EuSc2ThO6 (Pmc21) by r²SCAN (remark: the magnetic order is undecided) → highest magnetic moment on any atom 6.67 μ_B, J$_s$ 0.62 T, energetic preference for ferromagnetism over the lowest-lying alternative ordering 0.0 meV per magnetic atom